| Compound | Case | Theory | Remark | Result |
|---|---|---|---|---|
| bixbyite indium(III) oxide | Oᵢ defect, charge +1, spin 1/2, about C1 symmetry, nucleus: In with 6 O at 2.12 to 2.24 Å, 4.62 Å from the atom with the most spin | PBEsol on HSE06 geometries | the isotropic part lacks core polarization | isotropic part of the ¹¹⁵In hyperfine interaction -9.00 MHz; axial component of the ¹¹⁵In hyperfine tensor, (A∥ − a_iso)/2 0.35 MHz |
| TiN(111), with a full layer of O in the places of the next N, and H on one O in three | C atom (bonded to 2 C and O) of intact adsorbed hexafluoroacetylacetone (enol), coverage 1.08 per nm² | r2SCAN ΔSCF on r2SCAN+rVV10 geometries | not checked against measurements; an idealized termination; a bond of the surface opens | core-level C 1s binding-energy shift (relative to C bonded to O and 2 C in gaseous Hhfac, 1.31, 1.36 and 1.52 Å from its heavy neighbours, after adding the adsorbate-free surface's work function) -4.72 eV; initial-state part of the C 1s shift (relative to C bonded to O and 2 C in gaseous Hhfac, 1.31, 1.36 and 1.52 Å from its heavy neighbours, after adding the adsorbate-free surface's work function) -2.48 eV; final-state (screening) part of the C 1s shift (relative to C bonded to O and 2 C in gaseous Hhfac, 1.31, 1.36 and 1.52 Å from its heavy neighbours, after adding the adsorbate-free surface's work function) -2.24 eV |